Ba2Se (space group P-3m1) by r2SCAN+rVV10 => total magnetic moment per atom 0.0 Bohr magnetons per atom